Task: estimate the DFT-r2SCAN result for Al-doped Σ9 (114)[1-10] symmetric tilt grain boundary in bcc W (solute coverage of one atom per 0.85 nm²) (remark: this method missed its lab check).
Answer: segregation energy at the most stable site, relative to a substitutional site in bulk W (negative = favorable segregation) -0.74 eV